Formula; Method; Remark; Result
RuH(PF2)(PF3)* → Ru(PF2)(PF3)* + H* on Ru(0001); harmonic transition-state theory on optB88-vdW//rev-vdW-DF2; the same calculation in rev-vdW-DF2 missed its lab check on barriers; "log10 k_f(200 °C) in s⁻¹ 11.0; log10 k_f(300 °C) in s⁻¹ 11.4; log10 k_f(400 °C) in s⁻¹ 11.7; log10(k_rev/s⁻¹) at 300 °C, per site at unit coverages 10.3"
CH2 + O → CH + OH reaction with all species adsorbed on Mo(321); harmonic transition-state theory on rev-vdW-DF2; this method missed its lab check on barriers; "log10 of the forward reaction rate per site in s⁻¹ at unit coverages and 200 °C 3.6; log10 of the forward reaction rate per site in s⁻¹ at unit coverages and 300 °C 5.2; log10 of the forward reaction rate per site in s⁻¹ at unit coverages and 400 °C 6.3; log10(k_rev/s⁻¹) at 300 °C, per site at unit coverages 6.1"